With r²SCAN+rVV10 on rev-vdW-DF2 geometries, we obtain for an ordered monolayer of the carboxylic acid C12H24O3 (R-COOH → RCOO* + ½ H2, R = 11-hydroxyundecyl) on clean nickel (111) surface (Γ = 4.81 molecules nm⁻², 1/cell) (remark: not checked against measurements; uncertain by about 0.2 μB) a change in the ferromagnetic slab's spin moment on coating of 0.0 μB per molecule.
Calculations on an ordered monolayer of the alcohol C18H38O (R-OH → RO* + ½ H2, R = octadecyl) on bare Co(0001) (4.76 molecules per nm², 1 per cell) with r²SCAN+rVV10 on rev-vdW-DF2 geometries (remark: not checked against measurements; uncertain by about 0.2 μB) yield a change in the ferromagnetic slab's spin moment on coating of 0.4 μB per molecule.